We ran PET-OMAD-S (machine-learned potential) on In3I2Br (space group P-6m2) (remark: without LO-TO splitting) and found that its highest phonon wavenumber at q = 0 (without LO–TO splitting) is 107 cm⁻¹.